Calculated properties

r2SCAN run on Cl_Co at the Σ3 (112)[1-10] STGB in fluorite-structured CoSi2, solute on the Co site 1.1 Å away from the interface plane, boundary area of 1.04 nm² per solute atom (remark: not checked against measurements) finished: segregation energy from a substitutional site in bulk CoSi2 (negative if bound) = -0.38 eV
r2SCAN run on Ti substituting for Si at the coincidence interface of Si-terminated CoSi2(111) with Ru(0001), substituting for Si 2.5 Å from the interface plane, one solute atom per 0.86 nm², matched at 7:13 surface cells, rotated by 5.2°, Ru strained by 2% and 2% (remark: not checked against measurements; an idealized interface, with no sites tried inside the Ru) finished: segregation energy from a substitutional site in bulk CoSi2 (negative if bound) = 0.00 eV
r2SCAN run on Cl substituting for Co at the coincidence interface of Si-terminated CoSi2(111) with N-terminated wurtzite AlN(000-1), substituting for Co 1.2 Å from the interface plane, one solute atom per 1.10 nm², matched at 9:13 surface cells, rotated by 13.9°, AlN strained by 0.7% and 0.7% (remark: not checked against measurements; an idealized interface, with no sites tried inside the AlN; may depend strongly on the coverage) finished: segregation energy from a substitutional site in bulk CoSi2 (negative if bound) = -1.13 eV
r2SCAN run on Sn substituting for Co at the coincidence interface of Si-terminated CoSi2(111) with β-Si3N4(0001), on the most loosely packed Co site, 0.49 nm²/solute, 4:1 matched surface cells, rotated 0°, Si3N4 strained by -1.2%/-1.2% (remark: not checked against measurements; an idealized interface, with no sites tried inside the Si3N4; depends on the coverage, as the cell is narrow) finished: segregation energy from a substitutional site in bulk CoSi2 (negative if bound) = -1.61 eV